HSEsol gives Mo3Hf2Si4 in P21/c a theoretical band gap Eg of 0.00 eV. hybrid DFT (HSE06) predicts that FeTi2 (110) in I4/mmm (8.3 Å thick film) has a theoretical band gap Eg of 0.00 eV. HISS gives the (100) surface of In2Ga2BAs5 in I-4m2 (7.9 Å film) a theoretical band gap Eg of 0.98 eV. CAM-B3LYP predicts that Bi3Ca3As2PSe3 in Cm has a theoretical band gap Eg of 3.67 eV.